DFT results

We ran CCSD(T)//ωB97X-D3(BJ) on the gas-phase dissociative ionization e⁻ + AuMe3 → AuMe2⁺ + CH3 + 2 e⁻ (remark: not checked against measurements) and found that its thermochemical threshold at 0 K is 9.12 eV.